- Heusler NbCo2Al: MACE-MPA-0 (machine-learned potential) lowest optical phonon at the zone centre (negative if imaginary) 159.1 cm⁻¹
- LiMg2NTe [P4/mmm]: optB88-vdW lowest optical phonon at the zone centre (negative if imaginary) 139.4 cm⁻¹
- 4Hb-TaS2, -1.5% biaxial strain in the (11-20) plane: rVV10 lowest optical phonon at the zone centre (negative if imaginary) 21.49 cm⁻¹
- MgZn3Te4 [R3m]: HSE06 lowest optical phonon at the zone centre (negative if imaginary) 32.20 cm⁻¹